Calculated properties

Compound, Space group, Theory, Cell volume per atom [Å³/atom]
ordered Mg₀.₈Zn₀.₂Ag, #123, r2SCAN meta-GGA, 17
GaCdSbSe, #160, r2SCAN meta-GGA, 29
CrIn₂O₆, #121, PET-MAD-S 1.6 (machine-learned potential), 12
Ba₂CdAsBi, #36, PET-OMAD-S (machine-learned potential), 35
Mn₂PtNi₅La₄Si₈, #121, SevenNet-l3i5 (machine-learned potential), 17
InY₅Te₄, #87, DFT (PBEsol), 28
ErAgTe2, P-421m, r2SCAN meta-GGA, 29
Pb₂BeMgP₄, #82, SevenNet-0 (machine-learned potential), 25